[r²SCAN] Cs3Bi3Se5S in No. 8: computed band gap = 1.34 eV
[HSE06] Cs2Cu2Cl2IBr in Amm2, +4.5% uniaxial strain along [001]: computed band gap = 3.23 eV
[r²SCAN] Cu4SnPbSe6 in Cm: lowest q = 0 optical phonon frequency ν_opt (minus sign if imaginary) = 40.24 cm-1
[optB88-vdW] spinel MgV2O4, +3% biaxial strain in the (001) plane (remark: not the ground state): magnetization M = 0.56 μ_B/atom